compound & space group & theory & remark & TaPd$_{6}$Zn–NbPd$_{6}$Zn mixing energy (P4/mmm endmembers as reference) [meV atom⁻¹] \\
\hline
NbPd$_{12}$TaZn$_{2}$ & I4/mmm & r2SCAN+SOC & doubtful: it includes the strain energy of another functional's geometry & 0.122 \\